Crystal  Symmetry  Method  Remark  Photon energy at which the direct absorption coefficient reaches 1 μm⁻¹ [eV]  Calculated energy difference ΔE (absorption onset minus band gap) [eV]  Photon energy at which the direct absorption coefficient reaches 10 μm⁻¹ [eV]  Optical absorption coefficient for vertical transitions at a wavelength of 589 nm [per μm]  Ideal PCE at 0.5 μm absorber thickness (direct transitions only) [%]
Ba$_{2}$ErCl$_{7}$  P2$_{1}$/c  r2SCAN+rVV10 shifted to the HSE06 gap  4f levels left out  6.39  0.07  6.76  0.00  0.0
Tl2SrCrCl6  P-1  r2SCAN+U+rVV10 shifted to the HSE06 gap  -  4.79  1.64  6.16  0.00  0.5
LaZnF$_{5}$  C2/c  r2SCAN shifted to the HSE06 gap  -  8.07  0.51  9.18  0.00  0.0
Ba$_{3}$TiTa$_{4}$O$_{15}$  Pc  r2SCAN shifted to the HSE06 gap  -  4.66  0.77  4.99  0.00  0.0
CsYSnI6  P312  r2SCAN+rVV10 shifted to the HSE06 gap  -  3.43  0.00  3.50  0.00  1.5
plutonium trichloride (PuCl$_{3}$)  R-3  r2SCAN+rVV10 shifted to the HSE06 gap  -  3.59  0.13  3.70  0.00  0.8
Na$_{3}$Ac$_{2}$BiS$_{6}$  C2/m  r2SCAN shifted to the HSE06 gap with spin–orbit coupling  -  3.01  0.11  3.07  0.00  4.3
C$_{14}$H$_{10}$O$_{6}$U  C2/m  r2SCAN+rVV10 shifted to the HSE06 gap  -  3.48  0.37  3.82  0.00  1.9
La$_{2}$CoGeO$_{6}$  R-3  r2SCAN+U shifted to the HSE06 gap  -  4.91  0.59  5.53  0.00  0.0
YBiCr$_{2}$O$_{6}$  R3  r2SCAN+U shifted to the HSE06 gap  -  3.78  0.30  4.16  0.00  0.4
Sr$_{2}$As$_{6}$O$_{11}$  P1  r2SCAN shifted to the HSE06 gap  -  4.53  0.27  4.57  0.00  0.0
SrScPuO$_{6}$  P-31c  r2SCAN shifted to the HSE06 gap  -  3.30  0.15  3.63  0.00  2.2
Sn$_{2}$GeF$_{8}$  C2/m  r2SCAN+rVV10 shifted to the HSE06 gap  -  5.03  0.11  5.11  0.00  0.0
Cs$_{2}$SnS$_{4}$  C2/m  r2SCAN+rVV10 shifted to the HSE06 gap  -  3.19  0.22  3.85  0.00  2.7
LiTl$_{2}$SnBr$_{5}$  Cmc2$_{1}$  r2SCAN+rVV10 shifted to the HSE06 gap  -  3.08  0.22  3.71  0.00  3.1
K$_{2}$SnGeCl$_{6}$  R3  r2SCAN+rVV10 shifted to the HSE06 gap  -  3.13  0.02  3.64  0.00  3.2